Computed values

With r2SCAN+rVV10, we obtain for initially bare tetragonal SrTiO3(001), TiO2-ended, after adsorbing 14.9 HF per nm² (1.21 nm² cell) (remark: a rebuilt layer, which a real surface needn't reach; from a provisional projection) a mean ICOHP of the intact back bonds to Sr before the modification (lifted surface O bonded to 2 H of the added atoms) of -0.56 eV and a mean ICOHP of the intact back bonds to Sr after the modification (lifted surface O bonded to 2 H of the added atoms) of -1.19 eV.